Computed values

orthorhombic WMo3Te8 (Imm2, No. 44) by DFT-HSE06 -> theoretical band gap 1.16 eV